formula, symmetry, case, theory, result
AuSr2Ge3, P6/mmm, -, r²SCAN, ΔH_f -0.71 eV/atom
Lu4Sc4OsIr7, P-43m, -, GGA-PBEsol, magnetization M 0.00 Bohr magnetons per atom
GeNbCl8, Cmmm, -, G0W0 from r2SCAN, computed difference between the direct and fundamental G0W0 band gaps without excitonic effects 0.02 eV
Fe23Hf6, Fm-3m, -, r²SCAN, ΔH_f -0.15 eV/atom
Ni2La3B2N3(114), I4/mmm, NM calculation, r²SCAN, surface energy per unit area 1.17 J/m2
GaScCuF7, P-1, -, r2SCAN+D4, ρ 3.79 g/cm³; signed distance to the hull of all other phases (positive above) 86 meV atom⁻¹
ZnCdGe2As4, I-4, -, r²SCAN, computed band gap 0.32 eV
TiGaSbO6, P4_2nm, -, r2SCAN+U, ΔH_f -2.36 eV/atom
Sn2ZrSe4(001), C2/m, -, r2SCAN+rVV10, ionization energy 5.13 eV
Sc3AsSe2, R-3m, -, r²SCAN, magnetization M 0.00 Bohr magnetons per atom
Zn3Cd3Nd2Ge3, P-62m, -, r²SCAN, G 50 GPa; tensile modulus 124 GPa
Ti3Mg2O8, P31c, -, r2SCANh, V/N 10.9 Å³/atom